Computed values

tetragonal lithium lutetium fluoride was studied in GGA-PBEsol, where its formation energy equals -3.7 eV per atom. K2Sb2STe2Se (P1) was studied in mBEEF (remark: doubtful: it includes the strain energy of another functional's geometry), where its formation energy equals -0.7 eV per atom. Within r²SCAN, BaIn2O4 (Fd-3m) is found to have a formation energy of -2.1 eV per atom. Y3Pd2 (P4/mbm) was studied in optB88-vdW (remark: doubtful: it includes the strain energy of another functional's geometry), where its formation energy equals -0.8 eV per atom. Within HSE, Ag4Au2Cu (Immm) is found to have a formation energy of 0.0 eV per atom. Within PET-MAD-S 1.6 (machine-learned potential), NbMo3N4 (P3m1) is found to have a formation energy of -0.7 eV per atom. Within r²SCAN, GaAl4AsSb4 (Imm2) is found to have a formation energy of -0.3 eV per atom. Within GGA-PBEsol, Cd4SeS2Te (Cm) is found to have a formation energy of -0.5 eV per atom. Ge2Mg2Se3Te (Cm) was studied in GGA-PBEsol, where its formation energy equals -0.7 eV per atom. Te4AsP3S2 (Cm) was studied in PET-OMAD-S+D3(BJ) (machine-learned potential) (remark: doubtful: it relaxed to a cell whose proportions differ from the given one's by over 8%), where its formation energy equals 0.0 eV per atom. Within HSE, Ga4BNP4 (Cm) is found to have a formation energy of -0.3 eV per atom. Within TM, SrPdP (P6_3/mmc) (remark: doubtful: it includes the strain energy of another functional's geometry) is found to have a formation energy of -1.0 eV per atom. V5Mn6Si (Cmmm) was studied in GGA-PBEsol, where its formation energy equals -0.4 eV per atom. Zr2Ti2PdAu (I-4m2) was studied in HSE, where its formation energy equals -0.4 eV per atom. Within GGA-PBEsol, yttrium pyrogermanate (Y2Ge2O7) (C2/m) is found to have a formation energy of -2.7 eV per atom. Within SevenNet-0 (machine-learned potential), Ti8MnFe5Pd2 (I4/mmm) is found to have a formation energy of -0.5 eV per atom. Within r2SCAN+SOC, Ti3Ir2Zn3 (P-62m) (remark: doubtful: it includes the strain energy of another functional's geometry) is found to have a formation energy of -0.6 eV per atom. PdAu3Sn6 (P2_1/c) was studied in r²SCAN, where its formation energy equals -0.1 eV per atom. Ag2TlInS4 (I-4) was studied in PET-MAD-S 1.6 (machine-learned potential), where its formation energy equals -0.4 eV per atom. Pd5Au2Cu (I4/mmm) was studied in HSE (remark: doubtful: it includes the strain energy of another functional's geometry), where its formation energy equals -0.1 eV per atom. Within r²SCAN, Ni3AuZn2 (P4/mmm) is found to have a formation energy of -0.1 eV per atom. Ba2Au5SbAs2 (P-4m2) was studied in PET-OMat-S (machine-learned potential), where its formation energy equals -0.5 eV per atom. Sr6AsP3 (Cm) was studied in GGA-PBEsol, where its formation energy equals -1.1 eV per atom. BaSr5Sn2Te8 (Amm2) was studied in DFT-LDA (remark: doubtful: it includes the strain energy of another functional's geometry), where its formation energy equals -1.4 eV per atom. dinickel boride (Ni2B) (Pnma) was studied in r2SCAN+rVV10, where its formation energy equals -0.3 eV per atom. In the lab, Ni2B (tetragonal, I4/mcm) shows a formation enthalpy of -63.8 kJ/mol (298 K). Ba2AuN2 (C2/c) was studied in vdW-DF3-opt1 (remark: doubtful: it includes the strain energy of another functional's geometry), where its formation energy equals -0.7 eV per atom. Within PET-OMAD-S (machine-learned potential), SrMg2Ag (Cmcm) is found to have a formation energy of -0.2 eV per atom. WRu2 (I4_1/amd) was studied in MACE-MPA-0 (machine-learned potential), where its formation energy equals 0.0 eV per atom. Within DFT-LDA, a sheet of Pt4S3Se5 (Pm) (1 layer) (remark: doubtful: it includes the strain energy of another functional's geometry) is found to have a formation energy of -0.4 eV per atom. Sr3Cu2Ge3 (Cmcm) was studied in vdW-DF3-opt1 (remark: doubtful: it includes the strain energy of another functional's geometry), where its formation energy equals -0.5 eV per atom. Within r²SCAN, InAl4P2As3 (Imm2) is found to have a formation energy of -0.6 eV per atom. Cs2KRbTe6 (Cm) was studied in DFT-LDA (remark: doubtful: it includes the strain energy of another functional's geometry), where its formation energy equals -0.7 eV per atom.